Compound	System	Functional	Remark	Infrared intensity (per cell, field normal to the surface) [km/mol]
α-cristobalite SiO2(101) with 4.9 single silanols per nm²	band of the C-C stretch of CH3 bonded to C (one mode per cell) at the reacting site after the step Hf-O-H* + ZnEt2 → Hf-O-ZnEt* + C2H6 (earlier: HfCl4 binds at O-H and loses Cl as HCl, then H2O replaces the grafted group's Cl with OH, releasing HCl (three times)), 1.6 nm² cell	rev-vdW-DF2	not checked against measurements; the product may have lower forms	1.3